PBE gives Se-site Cl in Pd2Te2SeS [Pm, monoclinic] (1 in 4) a density of electronic states g(E) within roughly 0.4 eV on either side of the Fermi level of 0.450 states/eV per atom.